[optB88-vdW] Zr-Ni-Zn-Al compound Zr₂Ni₄ZnAl (P-3m1, No. 164): heat of formation = -0.6 eV per atom
[DFT (PBEsol)] ordered SrPt₂Ga₁.₅Al₀.₅ (P-4m2, No. 115), +2% uniaxial strain parallel to [001]: density of states within about 0.2 eV of the Fermi energy = 0.452 states/eV per atom, E(ε) − E(0) = 1.924 meV/atom, uniaxial tensile stress (negative in compression) = 1.650 GPa